* HfMo3N4 (space group P-3m1), -4.5% biaxial strain in the (0001) plane, other dimensions held: PET-OMAD-S (machine-learned potential) energy relative to the unstrained structure 100.0 meV/atom, average in-plane stress (tensile positive) -39.08 GPa
* MgCu₂VO₄ (space group P6̄m2), -1.5% biaxial strain parallel to (0001), zero out-of-plane strain: PET-OMAD-S (machine-learned potential) energy relative to the unstrained structure 5.852 meV/atom, average in-plane stress (tensile positive) -5.969 GPa